Computed values

Task: estimate the r2SCAN on r2SCAN+rVV10 geometries result for a C atom (bonded to 3 H and N; one of 5 alike) of intact adsorbed HfCp(NMe2)3 on bare (1̄11) surface of monoclinic HfO₂ (coverage 0.76 per nm²).
Answer: net Bader charge of the carbon atom in the ground state 0.42 e, Bader charge of C with the core hole (hole charge included) -0.74 e, ΔN_Bader of the adsorbate (core-hole state minus ground state, overestimates charge transfer) 0.14 and range of initial-state C 1s core-level shifts among like atoms (max − min) 0.18 eV

Task: estimate the r2SCAN on r2SCAN+rVV10 geometries result for a C atom (bonded to 3 H and Ga; one of 3 alike) of intact adsorbed GaMe3 on α-cristobalite SiO₂(101) surface with 4.9 single silanol groups per nm² (coverage 0.61 per nm²).
Answer: net Bader charge of the carbon atom in the ground state -0.40 e, Bader charge of C with the core hole (hole charge included) -1.21 e, ΔN_Bader of the adsorbate (core-hole state minus ground state, overestimates charge transfer) 0.07 and range of initial-state C 1s core-level shifts among like atoms (max − min) 0.20 eV

Q: What does r2SCAN on r2SCAN+rVV10 geometries give for a C atom (in CH3; bonded to 3 H, and to 3 Mo of the surface) of reacted AlMe3 (split into C2H6Al (on O) and CH3 (on Mo)) on Mo(110)-(2×1)-O (θ = 1/2, 3-fold hollow sites) (coverage 0.89 per nm²) (remark: other products may be lower)?
A: The net Bader charge of the carbon atom in the ground state is -0.55 e, the Bader charge of C with the core hole (hole charge included) is -1.25 e and the ΔN_Bader of the adsorbate (core-hole state minus ground state, overestimates charge transfer) is 0.56.

Task: estimate the r²SCAN result for P on the Si site next to P on the C site in 4H-SiC (4H polytype, charge 0, on the C site with 4 Si at 1.88 to 1.90 Å and the Si site with 4 C at 1.88 to 1.89 Å).
Answer: average net Bader charge of 3 carbon atoms at a distance of 2.2 Å from the defect centre -2.51 e, average net Bader charge of 2 silicon atoms at a distance of 2.8 Å from the defect centre 2.67 e, Bader partial charge q on one silicon atom lying 2.9 Å from the defect center 2.65 e, Bader partial charge q on one carbon atom lying 3.1 Å from the defect center -2.73 e, Bader partial charge q on one carbon atom lying 3.4 Å from the defect center -2.74 e and average net Bader charge of 3 silicon atoms at a distance of 3.5 Å from the defect centre 2.73 e

Task: estimate the r2SCAN on r2SCAN+rVV10 geometries result for a C atom (bonded to 3 H and C; one of 2 alike) of intact adsorbed tricarbonyl(2,3-dimethylbutadiene)ruthenium on clean TiN(100) slab (coverage 0.86 per nm²).
Answer: net Bader charge of the carbon atom in the ground state 0.03 e

Task: estimate the r2SCAN on r2SCAN+rVV10 geometries result for a C atom (bonded to 2 H, N and C; C-N 1.48 Å, C-C 1.54 Å) of intact adsorbed trimethyl(pyrrolidino)silane on Ru(0001)-(2×2) with 0.25 ML of O in hcp sites (coverage 0.99 per nm²) (remark: the hole is probably overscreened in this small cell).
Answer: Bader charge of C with the core hole (hole charge included) -0.75 e and ΔN_Bader of the adsorbate (core-hole state minus ground state, overestimates charge transfer) 0.37

Task: estimate the r2SCAN on r2SCAN+rVV10 geometries result for a C atom (in C6H6N; bonded to N and 2 C, and to W of the surface) of the adsorbed product of the step aniline → NHPh* + H* (aniline dissociates at a bond to H) on clean W(110) surface (coverage 0.88 per nm²) (remark: the product may have lower forms).
Answer: net Bader charge of the carbon atom in the ground state 0.14 e, Bader charge of C with the core hole (hole charge included) -0.85 e and ΔN_Bader of the adsorbate (core-hole state minus ground state, overestimates charge transfer) 0.90

Q: What does r2SCAN on r2SCAN+rVV10 geometries give for a C atom (in C7H12HfNO; bonded to H, 2 C and Hf; one of 5 alike) of the adsorbed product of the step O-Hf(C5H5)(NMe2)2* + H2O → O-Hf(C5H5)(NMe2)(OH)* + HNMe2 (earlier: HfCp(NMe2)3 binds at O-H and loses NMe2 as HNMe2) on (1̄11)-oriented monoclinic ZrO₂ after surface hydroxylation (4.5 × 10¹⁴ OH/cm² in bridging sites) (coverage 0.75 per nm²) (remark: the product may have lower forms)?
A: The net Bader charge of the carbon atom in the ground state is -0.17 e, the Bader charge of C with the core hole (hole charge included) is -1.28 e, the ΔN_Bader of the adsorbate (core-hole state minus ground state, overestimates charge transfer) is 0.19 and the range of initial-state C 1s core-level shifts among like atoms (max − min) is 0.19 eV.

Task: estimate the r2SCAN on r2SCAN+rVV10 geometries result for a C atom (in C2H6In; bonded to 3 H and In; one of 2 alike) of the adsorbed product of the step InMe3 → InMe2* + Me* on clean Rh(111) surface (coverage 1.01 per nm²) (remark: the product may have lower forms).
Answer: net Bader charge of the carbon atom in the ground state -0.41 e, Bader charge of C with the core hole (hole charge included) -1.21 e, ΔN_Bader of the adsorbate (core-hole state minus ground state, overestimates charge transfer) 0.59 and range of initial-state C 1s core-level shifts among like atoms (max − min) 0.13 eV

Task: estimate the r2SCAN on r2SCAN+rVV10 geometries result for a C atom (bonded to 3 H and N; one of 4 alike) of intact adsorbed SiMe2(NMe2)2 on bare Cu(111) (coverage 1.14 per nm²).
Answer: net Bader charge of the carbon atom in the ground state 0.25 e

Task: estimate the r2SCAN on r2SCAN+rVV10 geometries result for a C atom (bonded to O and 2 C, and to Si of the surface) of intact adsorbed hexafluoroacetylacetone (enol) on NiSi(010) (clean surface, Pnma indexing, b = shortest axis) (coverage 0.89 per nm²) (remark: the thin slab distorts; the surface is metastable, as it has a lower form).
Answer: net Bader charge of the carbon atom in the ground state -0.03 e, Bader charge of C with the core hole (hole charge included) -0.70 e and ΔN_Bader of the adsorbate (core-hole state minus ground state, overestimates charge transfer) 0.64

Q: What does r2SCAN on r2SCAN+rVV10 geometries give for a C atom (bonded to 3 H and C; one of 2 alike) of intact adsorbed iPrOH on bare C54-phase TiSi₂(001) (coverage 0.64 per nm²) (remark: the thin slab distorts; the surface is metastable, as it has a lower form)?
A: The net Bader charge of the carbon atom in the ground state is 0.07 e.

Task: estimate the r2SCAN on r2SCAN+rVV10 geometries result for a C atom (in CO; bonded to O, and to Ir of the surface; one of 2 alike) of reacted W(CO)6 (split into C4O4W (on Ir) and 2 × CO (on Ir)) on clean Ir(111) surface (coverage 0.98 per nm²) (remark: other products may be lower).
Answer: net Bader charge of the carbon atom in the ground state 1.01 e, Bader charge of C with the core hole (hole charge included) 0.29 e, ΔN_Bader of the adsorbate (core-hole state minus ground state, overestimates charge transfer) 1.14 and range of initial-state C 1s core-level shifts among like atoms (max − min) 0.06 eV

Q: What does r2SCAN on r2SCAN+rVV10 geometries give for a C atom (bonded to 3 H and N; one of 8 alike) of intact adsorbed Ti(NMe2)4 on amorphous InGaZnO4 with 6.9 OH per nm² (coverage 0.86 per nm²) (remark: one small patch, and a learned potential made the glass; the surface is metastable, as it has a lower form)?
A: The net Bader charge of the carbon atom in the ground state is 0.37 e, the Bader charge of C with the core hole (hole charge included) is -0.77 e, the ΔN_Bader of the adsorbate (core-hole state minus ground state, overestimates charge transfer) is 0.14 and the range of initial-state C 1s core-level shifts among like atoms (max − min) is 0.70 eV.

Q: What does r2SCAN on r2SCAN+rVV10 geometries give for a C atom (bonded to 2 H, C and Zn, and to Al of the surface; C-C 1.54 Å, C-Zn 2.02 Å, C-surface Al 2.31 Å) of intact adsorbed ZnEt2 on bare, unpassivated (0001) surface of the α polymorph of Al₂O₃ (coverage 0.73 per nm²) (remark: at best metastable, as a reacted form is lower)?
A: The net Bader charge of the carbon atom in the ground state is -0.46 e, the Bader charge of C with the core hole (hole charge included) is -1.22 e and the ΔN_Bader of the adsorbate (core-hole state minus ground state, overestimates charge transfer) is 0.17.

Q: What does r2SCAN on r2SCAN+rVV10 geometries give for a C atom (in C11H24N3Zr; bonded to H, 2 C and Zr; one of 5 alike) of reacted ZrCp(NMe2)3 (turned into C11H24N3Zr (with H from the slab, on O)) on OH/H-terminated Si(100)-(2×1) (one of each per dimer, all OH on the same side of the dimer row) (coverage 0.85 per nm²) (remark: other products may be lower)?
A: The net Bader charge of the carbon atom in the ground state is -0.10 e, the Bader charge of C with the core hole (hole charge included) is -1.27 e, the ΔN_Bader of the adsorbate (core-hole state minus ground state, overestimates charge transfer) is 0.13 and the range of initial-state C 1s core-level shifts among like atoms (max − min) is 0.13 eV.